- bixbyite In₂O₃, (Zn(In)–Sn(In)) defect complex, charge +1, spin 1/2, on the In site with 6 O at a mean 2.19 Å and the In site with 6 O at a mean 2.19 Å, about C1 symmetry, nucleus: In with 6 O at 2.15 to 2.19 Å, 2.17 Å from the atom with the most spin: DD-PBE0 on HSE06 geometries (remark: a lower, rearranged state exists) quadrupole coupling eQVzz/h of ¹¹⁵In -105 MHz, net spin on the atom (in its Voronoi cell) -0.009 electrons
- baddeleyite-type HfO₂, (Ta(Hf)–In(Hf)) defect complex, charge -1, spin 1/2, about C1 symmetry, nucleus: In with 7 O at 2.11 to 2.41 Å, part of the defect, 3.27 Å from the atom with the most spin: DD-PBE0 on HSE06 geometries quadrupole coupling eQVzz/h of ¹¹⁵In 78.5 MHz, net spin on the atom (in its Voronoi cell) 0.006 electrons
- InGaZnO₄ in P2/m, no. 10, (W(In)–Li(Zn)) defect complex, Ga and Zn ordered in rows, charge 0, spin 1, on the In site with 6 O at a mean 2.19 Å, about C1 symmetry, nucleus: In with 6 O at 2.14 to 2.24 Å, 3.35 Å from the atom with the most spin: r2SCAN on HSE06 geometries (remark: sensitive to the k-mesh) quadrupole coupling eQVzz/h of ¹¹⁵In 150 MHz, net spin on the atom (in its Voronoi cell) 0.021 electrons
- rutile SnO₂ in P4₂/mnm, no. 136, (In(Sn)–Ga(Sn)) defect complex, charge -1, spin 1/2, about Cs symmetry, nucleus: In with 6 O at 2.11 to 2.28 Å, part of the defect, 2.28 Å from the atom with the most spin: r2SCAN on HSE06 geometries quadrupole coupling eQVzz/h of ¹¹⁵In 142 MHz, net spin on the atom (in its Voronoi cell) -0.005 electrons